Calculated properties

| Compound | System | Method | Remark | Result |
|---|---|---|---|---|
| non-crystalline AlOF | ligand transfer F* + HBr → Br* + HF, which hands Br to a top Al atom (originally bonded to 4 F and 2 O), 1.39 nm² surface cell | transition-state theory on rev-vdW-DF2//r²SCAN+rVV10 | r2SCAN+rVV10 missed its lab check on barriers; a higher saddle may lie on the way; one site of one small amorphous model; the barrier may be largely the molecule's release from another site; the products lie above the transition state; the starting site has a lower form | log10 of the rate of crossing the barrier in s⁻¹ (from the gas at 1 Torr, per free site, 150 °C) -2.2; log10 of the rate of crossing the barrier in s⁻¹ (from the gas at 1 Torr, per free site, 250 °C) -1.4; log10 of the rate of crossing the barrier in s⁻¹ (from the gas at 1 Torr, per free site, 350 °C) -0.9; log10 of the rate constant of crossing the barrier in s⁻¹ (from the adsorbed state, 150 °C) 3.4; log10 of the rate constant of crossing the barrier in s⁻¹ (from the adsorbed state, 250 °C) 5.1; log10 of the rate constant of crossing the barrier in s⁻¹ (from the adsorbed state, 350 °C) 6.3 |
| gaseous InHCl2 | name: dichlorohydridoindium | G0W0@ωB97X-D3(BJ)//ωB97X-D3(BJ) | - | binding energy of occupied level 1 (counted from the highest, with levels of like energy grouped) 11.5 eV |